r²SCAN ΔSCF run on a-InGaZnO4 model prepared by cooling at 3 K/ps, Ga atom (neighbours O at 1.81, 1.83 and 1.92 Å; H at 1.65 Å; nearest metal Zn at 3.06 Å; 1.65 Å from the defect) at an O vacancy holding two H (charge +2; as one H on metal and a hydroxyl; the missing O was bonded to 1 In, 1 Ga and 2 Zn; nearest metals Ga at 1.9 Å, Zn at 2.1 Å, Zn at 2.5 Å, In at 2.6 Å and Ga at 3.5 Å) (remark: not checked against measurements; a learned potential made the glass; includes a lasting rearrangement of the glass; without the cell's charged background, about 0.2 eV higher per unit of positive charge) finished: core-level Ga 2p binding-energy shift (relative to its element's mean in the defect-free film) = -0.05 eV